Task: estimate the LDA result for Au7Cu (Fmmm, #69).
Answer: near-Fermi-level density of states (DOS, window half-width ≈ 0.2 eV) 0.283 states/eV per atom